At the GGA-PBEsol level, Au12In3Sb [Fmm2] (remark: doubtful: the cell and its end members may not have kept one structure) shows an energy of mixing from Au3In and Au3Sb in the Pmmn structure of -4.367 meV/atom.